DFT results

Within r²SCAN molecular dynamics, the recoil ejection of SO from the surface of monolayer of MoS2, then modified (added O: 0.7 per nm²) (kick along the outward normal to the group SO as a whole, which has 3 S-Mo bonds to the surface and whose S lies 1.47 Å below the highest atom, 1.40 nm² cell at 0 K, one trajectory after a recoil of 4.398 eV) is found to have a max. displacement in the slab as the SO group gets clear of 0.17 Å.

The recoil ejection of SiCl from the surface of Cl-passivated Si(111) (one Cl per top-layer Si) (kick 50° from the outward normal at a random open azimuth to the group SiCl as a whole, which has 3 Si-Si bonds to the surface and whose Si lies 2.06 Å below the highest atom, 1.15 nm² cell at 0 K, one trajectory after a recoil of 8.811 eV) was studied in r²SCAN molecular dynamics, where its max. displacement in the slab as the SiCl group gets clear equals 0.62 Å.